{"compound": "monoclinic Mn₂Zn₃Sb₄", "space_group": "Cm", "method": "r²SCAN+rVV10", "calculated density [g/cc]": 6.40, "energy relative to the most stable decomposition products [meV per atom]": 57, "cohesive energy [eV/atom]": 2.65, "DOS at E_F [per eV per atom]": 0.28}